- CaPtGe (calcium platinum germanide) (space group #62), r²SCAN geometry, b < a < c setting: r2SCAN + Boltzmann transport with a constant mean free path (remark: not checked against measurements) transverse orbital magnetoresistance Δρ/ρ at Bλ = 100 T nm (averaged over three axes) 2.2 %, transverse orbital magnetoresistance Δρ/ρ at Bλ = 1000 T nm (averaged over three axes) 37 %, orbital LMR at B × MFP = 100 T nm (mean of three axes) 0.82 %, orbital LMR at B × MFP = 1000 T nm (mean of three axes) 17 %
- Hf$_{0.5}$Zr$_{0.5}$O$_2$ in the polar orthorhombic Pca2_1 structure with Gd replacing 12.5% and Si replacing 6.25% of the cations, charge-balanced by vacancies on 3.12% of the O sites, σ = 0, single SQS configuration, Hf$_{13}$Zr$_{13}$Gd$_4$Si$_2$O$_{62}$: r2SCAN+rVV10 (remark: a more distorted form of the stress-free polar phase is lower) effective coordination number (ECN) of Si 4.3, mean Si bond length 1.707 Å, effective coordination number (ECN) of O 3.0, mean O bond length 2.080 Å
- 5-atom Al cluster on the bare α-Al$_2$O$_3$(0001) surface, most favorable adsorption geometry found, cluster unreacted with the surface: rev-vdW-DF2 (remark: the same calculation in r2SCAN+rVV10 missed its lab check) binding energy per atom relative to isolated adatoms (positive = bound) 0.38 eV, E_(N−1) + E$_1$ − E$_N$ (adsorbed clusters and isolated adatom) 0.68 eV, formation energy per atom relative to the bulk metal 0.34 eV, average energy per atom needed to remove all atoms of the cluster from the surface to vacuum as free atoms 3.00 eV, dissociation energy into adsorbed 3-atom and 2-atom clusters 1.35 eV
- am-InGaZnO$_4$, O atom (bonded to 1 Ga and 3 Zn; 3.92 Å from the defect) at interstitial H (charge -1; as H on metal; nearest metals Zn at 1.7 Å, Zn at 1.8 Å, Ga at 3.0 Å, Ga at 3.0 Å and Zn at 3.2 Å): r²SCAN (remark: not checked against measurements; a learned potential made the glass; usually not the lowest form at this charge; without the cell's charged background, about 0.2 eV higher per unit of positive charge; with the core hole its sign may differ) initial-state oxygen 1s core-electron binding energy minus its mean value in the film without defects 0.52 eV, initial-state oxygen 1s core-electron binding energy minus that of the same atom without the defect -0.19 eV
- a-HfO$_2$ with a surface OH coverage of 6.7 per nm², reaction O-H* + HfCp2Cl2 → O-Hf(C5H5)Cl2* + CpH (HfCp2Cl2 = dichlorobis(cyclopentadienyl)hafnium) at a full inhibitor layer of aniline (bound by aniline + OH* → C6H6N* + H2O; 4.2 per nm²), 1.19 nm² supercell: r2SCAN+rVV10 (remark: not checked against measurements; from a constrained structure, not a true saddle; one patch of a glass that a learned potential made) transition-state energy relative to the separated reactants 4.90 eV, reaction barrier from the adsorbed state 5.64 eV, transition-state energy difference between the inhibited and uninhibited surfaces (inhibited − uninhibited, each at its best site) 5.61 eV
- electron-impact fragmentation of TaO$_2$H gas into the cation Ta(O)H⁺ and the atomic anion O⁻: ωB97M-V//ωB97X-D3(BJ) (remark: not checked against measurements; a ground state's spin is unsure) thermochemical threshold at 0 K 13.41 eV
- gas-phase dissociation NiCl2(cod) → NiCl2 + cod, cod: 1,5-cyclooctadiene: ωB97M-V//ωB97X-D3(BJ) (remark: not checked against measurements) bond dissociation energy at 0 K 1.26 eV
- tetragonal ZrO$_2$ (P42/nmc) whose cation sites are 6.25% Y and 3.12% Si and whose O sites are 1.56% vacant for charge compensation, σ = 0, single SQS configuration, Zr$_{29}$Y$_2$SiO$_{63}$: r2SCAN+rVV10 effective coordination number (ECN) of Y 7.6, mean Y bond length 2.311 Å, effective coordination number (ECN) of Zr 6.6, mean Zr bond length 2.149 Å, effective coordination number (ECN) of Si 4.0, mean Si bond length 1.644 Å
- perovskite SrTiO$_3$ with 2 Ta substituting for Ti and 1 Sr vacancy per 4 formula units, stress-free C2 cell, most stable ordering found, pseudocubic frame with a ≤ b ≤ c, single-domain state at 0 K, strain held fixed: DFT-LDA (remark: the same calculation in r2SCAN+rVV10 missed its lab check; a very soft mode makes the permittivity uncertain along one axis; the cell is polar, so this may be a frozen ferroelectric's response; omits the quantum motion that keeps real SrTiO3 non-polar) mean static dielectric constant ε$_0$ 189, a-axis static dielectric constant 239, static ε$_r$ along b 188, static relative permittivity along the c axis 139
- amorphous Si3N4 with 4.3 NH2 and 4.3 NH per nm², H2O adsorbed on a full inhibitor layer of trichloro(propyl)silane (bound by Si(nPr)Cl3 + H* → SiC3H7Cl2* + HCl; 2.6 per nm²), 1.16 nm² cell: transition-state theory on rev-vdW-DF2//r2SCAN+rVV10 (remark: r2SCAN+rVV10 missed its lab check on layers' densities and losses; one patch of a glass that a learned potential made; the slab has a lower form) log10 of the molecular desorption rate constant in s⁻¹ at 150 °C 12.7
- zinc-blende Si$_{0.5}$Ge$_{0.5}$, F–vacancy defect pair ($\mathrm{F_{i}}$–$\mathrm{Va_{Ge}}$), ordered alloy, q = -1, S = 1, approximately Cs symmetry: r2SCAN on HSE06 geometries net unpaired spin on all fluorine atoms combined 0.05 electrons, net unpaired spin on all germanium atoms combined 1.29 electrons, net unpaired spin on all silicon atoms combined 0.66 electrons
- the reaction chain-C6* → CCCCC* + C* on Rh(111), chain-C6: a chain of bare carbon atoms: rev-vdW-DF2 stretched C–C distance of the dissociating bond in the transition state 2.05 Å, magnitude of the imaginary frequency at the transition state in the rigid-slab approximation 373 cm^-1, net Bader charge of the adsorbate at the transition state -1.17 e, ΔZPE‡ (forward) -0.04 eV